Formula, Case, Theory, Remark, Result
a free-standing (110) film of 5 cation layers cut from polar orthorhombic (Pmn21) HfO2, "indexed on a 3.4 × 5.1 × 3.8 Å cell, at +1.5% biaxial strain, bare", one-shot HSE06 on r²SCAN+rVV10 orbitals and geometries, not checked against measurements; the k-mesh can miss a band edge, E_vac − E_CBM(bulk) averaged over both faces 2.73 eV
"freestanding Hf0.5Zr0.5O2 membrane with (001) faces and 6 cation layers, derived from the monoclinic P21/c polymorph", "Hf and Zr in alternate planes, with 1 × (O replaced by 2 Cl) on each face per 27 Å² cell", one-shot HSE06 on r²SCAN+rVV10 orbitals and geometries, not checked against measurements; the k-mesh can miss a band edge, "bulk-based electron affinity of the surface with the higher vacuum level 3.83 eV; electron affinity (EA) based on the bulk conduction band edge, on the side where the vacuum level is lower 3.42 eV"